compound  case  method  smallest bond length between N of the adsorbate and Mo of the surface [Å]
atomic N adsorbed on Mo(110) precovered with 1.1 PhMe per nm²  1.75 nm² cell  rev-vdW-DF2  1.96